{"compound": "pristine W(110) compared to a-HfO2 with a surface OH density of 6.7 per nm²", "system": "initial uptake of tetrakis(dimethylamido)hafnium after the inhibitor C6H6 (100 Pa; a full layer wherever it stays), 10 Pa precursor partial pressure", "method": "transition-state theory on optB88-vdW//r2SCAN+rVV10 (no better than guessing on published processes)", "remark": "r2SCAN+rVV10 missed its lab check on sticking probabilities; first steps on ideal surfaces, not a film's selectivity; one patch of a glass that a learned potential made; this approach missed its lab check on selectivity; uptake on W(110) is rough", "log10 of the uptake selectivity for W(110) over HfO2 (ratio of rates) at 150 °C": -15.2, "log10 of the uptake selectivity for W(110) over HfO2 (ratio of rates) at 250 °C": -14.3, "log10 of the uptake selectivity for W(110) over HfO2 (ratio of rates) at 350 °C": -13.7}